formula	symmetry	case	method	result
Nb8Fe	Fmmm	-	r²SCAN with the coupling to phonons	linear specific heat coefficient γ_el (r2SCAN, incl. any SOC correction) 35.77 mJ/(mol K²)
Ag2Mg4Ca	P42/mnm, No. 136	-	r²SCAN with the coupling to phonons	linear specific heat coefficient γ_el (r2SCAN, incl. any SOC correction) 7.98 mJ/(mol K²)
Y5AsS4	I4/m, No. 87	-	r²SCAN with the coupling to phonons	linear specific heat coefficient γ_el (r2SCAN, incl. any SOC correction) 14.73 mJ/(mol K²)
Ca3TmRh8	R3m	-	r²SCAN with the coupling to phonons	linear specific heat coefficient γ_el (r2SCAN, incl. any SOC correction) 48.19 mJ/(mol K²)
Ti5Be3	P4/mmm	-	r²SCAN with the coupling to phonons	linear specific heat coefficient γ_el (r2SCAN, incl. any SOC correction) 15.56 mJ/(mol K²)
NiAs-type IrSn	P63/mmc	-	Eliashberg theory (on r²SCAN's linear response, with PBEsol's spin-orbit correction)	linear specific heat coefficient γ_el (r2SCAN, incl. any SOC correction) 2.69 mJ/(mol K²); anisotropic Eliashberg T_c (r2SCAN, with any spin-orbit correction) 0.0 K; λ_ep 0.39; superconducting transition temperature from isotropic Eliashberg theory 0.0 K; λ × mean-squared phonon energy from r2SCAN (SOC correction included, if any) 59 meV²; logarithmic average phonon frequency ω_log in r2SCAN, including any spin-orbit correction 9.7 meV
InNb5	Cmmm, No. 65	-	r²SCAN with the coupling to phonons	linear specific heat coefficient γ_el (r2SCAN, incl. any SOC correction) 18.42 mJ/(mol K²)
D022 titanium trialuminide	I4/mmm, No. 139	spin-orbit: if heavy	r²SCAN with the coupling to phonons	linear specific heat coefficient γ_el (r2SCAN, incl. any SOC correction) 4.34 mJ/(mol K²)
Sm2MgCu2	P4/mbm	-	r²SCAN with the coupling to phonons	linear specific heat coefficient γ_el (r2SCAN, incl. any SOC correction) 15.70 mJ/(mol K²)
Mo4ZrHf	F-43m, No. 216	-	Eliashberg theory (on r²SCAN's linear response, with PBEsol's spin-orbit correction)	linear specific heat coefficient γ_el (r2SCAN, incl. any SOC correction) 8.90 mJ/(mol K²); anisotropic Eliashberg T_c (r2SCAN, with any spin-orbit correction) 0.0 K; λ_ep 0.28; superconducting transition temperature from isotropic Eliashberg theory 0.0 K; λ × mean-squared phonon energy from r2SCAN (SOC correction included, if any) 126 meV²; logarithmic average phonon frequency ω_log in r2SCAN, including any spin-orbit correction 18.8 meV
Sr2IrAl	R3m	-	Eliashberg theory (on r²SCAN's linear response, with PBEsol's spin-orbit correction)	linear specific heat coefficient γ_el (r2SCAN, incl. any SOC correction) 7.61 mJ/(mol K²); anisotropic Eliashberg T_c (r2SCAN, with any spin-orbit correction) 0.0 K; λ_ep 0.27; superconducting transition temperature from isotropic Eliashberg theory 0.0 K; λ × mean-squared phonon energy from r2SCAN (SOC correction included, if any) 66 meV²; logarithmic average phonon frequency ω_log in r2SCAN, including any spin-orbit correction 9.2 meV
CuYSi2	Cmcm, No. 63	-	r²SCAN with the coupling to phonons	linear specific heat coefficient γ_el (r2SCAN, incl. any SOC correction) 2.41 mJ/(mol K²)